Tl2SrBe2F8 (C2) by r2SCAN+rVV10 -> electrons per atom (filled shells, Tl 6s) 1.8, band centre from the valence band top (filled shells, Tl 6s) -1.53 eV, electrons per atom (filled shells, Tl 6p) 0.5, band centre from the valence band top (filled shells, Tl 6p) -3.12 eV, electrons per atom (filled shells, F 2p) 5.6, band centre from the valence band top (filled shells, F 2p) -2.82 eV
BaNbTeO6 (P-31c, No. 163) by r²SCAN -> electrons per atom (filled shells, Ba 5p) 5.9, band centre from the Fermi level (filled shells, Ba 5p) -13.00 eV, electrons per atom (filled shells, Nb 4d) 2.6, band centre from the Fermi level (filled shells, Nb 4d) -5.83 eV, electrons per atom (filled shells, Te 5s) 1.1, band centre from the Fermi level (filled shells, Te 5s) -9.79 eV
Cr2NiIr9 (P4/mmm, No. 123) by r²SCAN -> electrons per atom (filled shells, Cr 3d) 5.0, band centre from the Fermi level (filled shells, Cr 3d) -2.55 eV, electrons per atom (filled shells, Ni 3d) 8.7, band centre from the Fermi level (filled shells, Ni 3d) -2.21 eV, electrons per atom (filled shells, Ir 5d) 7.9, band centre from the Fermi level (filled shells, Ir 5d) -3.74 eV
LaSi2 (C2/m, No. 12) by r²SCAN -> electrons per atom (filled shells, La 5d) 2.3, band centre from the Fermi level (filled shells, La 5d) -2.40 eV, electrons per atom (filled shells, La 4f) 0.2, band centre from the Fermi level (filled shells, La 4f) -2.09 eV, electrons per atom (filled shells, Si 3p) 2.7, band centre from the Fermi level (filled shells, Si 3p) -3.68 eV
La2Pd4SbAs3 (P-4m2) by r²SCAN -> electrons per atom (filled shells, La 5d) 2.1, band centre from the Fermi level (filled shells, La 5d) -2.69 eV, electrons per atom (filled shells, La 4f) 0.2, band centre from the Fermi level (filled shells, La 4f) -1.93 eV, electrons per atom (filled shells, Pd 4d) 9.2, band centre from the Fermi level (filled shells, Pd 4d) -3.54 eV
mullite-type Bi2Ga2Al2O9 by r²SCAN -> electrons per atom (filled shells, Ga 4p) 0.8, band centre from the valence band top (filled shells, Ga 4p) -3.44 eV, electrons per atom (filled shells, Al 3p) 0.6, band centre from the valence band top (filled shells, Al 3p) -3.66 eV, electrons per atom (filled shells, O 2p) 5.0, band centre from the valence band top (filled shells, O 2p) -2.43 eV
MnPt8Al2 (C2/m, No. 12) by r²SCAN -> electrons per atom (filled shells, Mn 3d) 5.4, band centre from the Fermi level (filled shells, Mn 3d) -3.07 eV, electrons per atom (filled shells, Pt 5d) 9.0, band centre from the Fermi level (filled shells, Pt 5d) -3.52 eV, electrons per atom (filled shells, Al 3p) 2.2, band centre from the Fermi level (filled shells, Al 3p) -5.01 eV
Fe15Ir (Pm-3m, No. 221) by r²SCAN -> electrons per atom (filled shells, Fe 3d) 6.7, band centre from the Fermi level (filled shells, Fe 3d) -2.37 eV, electrons per atom (filled shells, Ir 5d) 8.1, band centre from the Fermi level (filled shells, Ir 5d) -3.37 eV